tetragonal Li<sub>2</sub>AgAsS<sub>4</sub> (I-42m), (114) surface plane by r2SCAN -> surface energy 0.45 J/m2
hexagonal GdInO<sub>3</sub> by r2SCAN -> mass density 7.38 g/cm³, ΔE vs. competing phases -5 meV/atom, E<sub>coh</sub> 5.78 eV atom⁻¹
tetragonal intermetallic LaZn<sub>3</sub>Ga (I4mm) by r2SCAN -> enthalpy of formation -0.50 eV atom⁻¹
tetragonal AgZn<sub>2</sub>BO<sub>4</sub> (I-42m) by r2SCANh -> volume per atom 10.3 Å3/atom
cubic intermetallic LiCu<sub>2</sub> (Fd-3m) by r2SCAN -> volume per atom 13.3 Å3/atom
orthorhombic titanium platinum silicide (TiPtSi) (Pnma), (101) surface plane by r2SCAN -> electron work function 4.14 eV
gamma-TiH (P42/mmc) by r2SCAN -> shear modulus of elasticity 44 GPa, Young's modulus E 119 GPa
MnC₄N₄H₂₀Te₂ (C2/c) by r2SCAN+rVV10 -> mass density 2.37 g/cm³, ΔE vs. competing phases 59 meV/atom, E<sub>coh</sub> 3.65 eV atom⁻¹
orthorhombic bismuth iron oxide (Bi<sub>2</sub>Fe<sub>4</sub>O<sub>9</sub>) (Pbam) by the RPA on the spins' coupling (on r2SCAN+U's orbitals) -> RPA energy difference ΔE = E(AFM) − E(FM) -191 meV per magnetic atom
YFe3Al9 (C2/m) by r2SCAN -> volume per atom 15.1 Å3/atom
stannite Ag2CdGeSe4 (I-42m) by HSE06 -> calculated band gap 0.88 eV
CePd₂GaSi (No. 129) by r2SCAN (remark: the magnetic order is undecided) -> maximum local moment m<sub>max</sub> 0.90 μB, μ_0M_s 0.00 T, magnitude of the spin polarization at the Fermi level 0.00 %, lowest energy among non-FM spin configurations, referenced to FM -4 meV per magnetic atom
stannite-type CuZn<sub>2</sub>GaS<sub>4</sub>, (102) surface plane by r2SCAN -> surface energy 0.59 J/m2
orthorhombic hafnium manganese nitride (Hf<sub>3</sub>MnN) (Cmcm), (110) surface plane by r2SCAN -> electron work function 3.31 eV
tetragonal Mn<sub>5</sub>SiB<sub>2</sub> (I4/mcm) by r2SCAN -> bulk elastic modulus 164 GPa
TlAuS2 (P4/mbm) by r2SCAN -> volume per atom 25.2 Å3/atom
monoclinic GeV<sub>3</sub>O<sub>9</sub> (Cc) by r2SCAN+DMFT at 600 K -> proportion of the DMFT states at the poorer bandgap edge belonging to one kind of magnetic ion 30 %
orthorhombic hafnium titanium phosphide (HfTiP) (Pnma) by r2SCAN+DMFT at 600 K with a fixed double counting, paramagnetic -> calculated paramagnetic-phase band gap from dynamical mean-field theory 0.0 eV, m*/m<sub>DFT</sub> from DMFT 1.20, γ<sub>DMFT</sub> per f.u. 6.7 mJ/(mol K²), largest instantaneous local magnetic moment along one axis from DMFT 1.62 μB, largest long-lived local moment along one axis in paramagnetic DMFT 0.20 μB
CdSbP (I212121) by HSE06 -> calculated band gap 0.48 eV
rhombohedral ordered Sr<sub>2</sub>NI<sub>0.5</sub>Br<sub>0.5</sub> (R-3m) by r2SCAN+rVV10 -> shear modulus of elasticity 31 GPa, Young's modulus E 77 GPa
Sr2Mn2O5 (Pbam) by HSE06 -> calculated smallest direct band-gap energy E<sub>g</sub>,dir 3.27 eV, mass density 5.38 g/cm³, ΔE vs. competing phases -25 meV/atom
tetragonal LiIn<sub>3</sub>As<sub>2</sub>S<sub>2</sub> (P-4m2) by r2SCAN+rVV10 -> magnetic moment 0.00 Bohr magnetons per atom
cubic intermetallic Sr<sub>3</sub>Ni<sub>4</sub>In<sub>4</sub> (I-43m) by LDA -> enthalpy of formation -0.35 eV atom⁻¹
Zn3BeSe4 (I-42m) by derived from DFT (r2SCAN) -> starting DFT (r2SCAN) gap for G0W0 2.53 eV
tetragonal strontium titanium oxide (Sr<sub>3</sub>Ti<sub>2</sub>O<sub>6</sub>) (I4/mmm) by r2SCAN -> bulk elastic modulus 127 GPa
orthorhombic calcium praseodymium nickel oxide (CaPrNi<sub>2</sub>O<sub>6</sub>) (Pmn2<sub>1</sub>) by r2SCAN -> enthalpy of formation -2.14 eV atom⁻¹
tetragonal BeAl<sub>2</sub>SiN<sub>4</sub> (I-42m) by AFQMC on cohesion (with the RPA's size correction) -> auxiliary-field QMC cohesive energy E<sub>coh</sub> 5.82 eV atom⁻¹, relative correlation contribution to the cohesive energy 33.8 %
trigonal barium magnesium antimonide (BaMg<sub>2</sub>Sb<sub>2</sub>) (P-3m1) by AFQMC on cohesion (with the RPA's size correction) -> auxiliary-field QMC cohesive energy E<sub>coh</sub> 3.11 eV atom⁻¹, relative correlation contribution to the cohesive energy 43 %
orthorhombic barium gadolinium copper telluride (BaGdCuTe<sub>3</sub>) (Cmcm) by r2SCAN -> energy lowering from the most stable collinear to a spiral spin structure 0.0 meV per magnetic atom, departure from collinearity between the closest mutually rotated neighbouring moments in the spiral 0.00 degrees, spin-spiral rotation angle per unit length 0 ° per nm
K3YF6 (P21/c) by r2SCAN+rVV10 -> enthalpy of formation -3.62 eV atom⁻¹
(NH4)4(CO3)(HCO3)2·H2O (Fmm2) by r2SCAN+rVV10 -> mass density 1.58 g/cm³, ΔE vs. competing phases -1 meV/atom, E<sub>coh</sub> 4.09 eV atom⁻¹
Y3Os (Pnma) by r2SCAN -> volume per atom 26.9 Å3/atom